Computed values

According to PBEsol on rescaled r²SCAN geometries, an argon interstitial defect in Ti2AlC (P6_3/mmc) (under 1 bar of Ar, if no compound forms) (remark: not checked against measurements) has a common logarithm of the equilibrium Ar-to-host atom ratio in solid solution at 100 °C of -82.0, a common logarithm of the equilibrium Ar-to-host atom ratio in solid solution at 400 °C of -48.8 and a common logarithm of the equilibrium Ar-to-host atom ratio in solid solution at 800 °C of -33.3.

At the r²SCAN+rVV10 on rescaled r²SCAN geometries level, an argon interstitial defect in Al (Fm-3m) (Ar takes a site of Al and pushes that atom out, under 1 bar of Ar, if no compound forms) (remark: not checked against measurements; the small cell strains the interstitial, raising its energy) shows a common logarithm of the equilibrium Ar-to-host atom ratio in solid solution at 100 °C of -117.7, a common logarithm of the equilibrium Ar-to-host atom ratio in solid solution at 400 °C of -67.7 and a common logarithm of the equilibrium Ar-to-host atom ratio in solid solution at 800 °C of -44.4.